formula; case; functional; Born effective charge Z* of W (average) [e]; Born effective charge Z* of Hf (average) [e]; Born effective charge Z* of O (average) [e]
W-doped m-HfO₂ (space group P21/c), 6.25% W and 3.12% charge-compensating vacancies on the cation sites; σ = 0, single SQS configuration, Hf₂₉W₂O₆₄; r2SCAN+rVV10; 6.51; 5.18; -2.55